vdW-DF2 run on SiH3 adsorbed on bare CoSi2(111), ending in a Si-Co-Si trilayer, coverage 0.91 per nm², intact (remark: not checked against measurements) finished: adsorption energy (negative if bound) = -1.64 eV
rev-vdW-DF2 run on CH3F(ads) on TaSi2(10-12) with Si termination (remark: this method missed its lab check) finished: adsorption energy E_ads (negative = bound) = -0.21 eV, ΔE_form with CH4, HF and H2 gases as the energy reference = 0.90 eV
ωB97M-V//r2SCAN+rVV10 run on BF3 on non-crystalline Al2O3 with 7.2 F per nm², molecularly adsorbed at 0.90 per nm² (remark: not checked against measurements; one small patch, and a learned potential made the glass; the surface is metastable, as it has a lower form; a bond of the surface opens) finished: adsorption energy (negative if bound) = -1.41 eV
HSE06-D3//r2SCAN+rVV10 run on AlMe2(OiPr) adsorbed on β-Si3N4(0001) with 6.0 NH2 and 6.0 NH per nm², molecularly adsorbed at 0.67 per nm² (remark: not checked against measurements; counts from the monomer, though the vapour can be largely dimers) finished: adsorption energy (negative if bound) = -1.89 eV